| Formula | Space group | Case | Method | Density of states at the Fermi level [states/(eV atom)] |
|---|---|---|---|---|
| Cu | Fm-3m | randomly placed interstitial N atoms, 5.8 per 100 lattice sites | r²SCAN on PBEsol geometries | 0.30 |
| cubic iridium | #225 | Al randomly substituted for Ir, defect-to-lattice-site ratio 2.9:100 | PBEsol | 0.88 |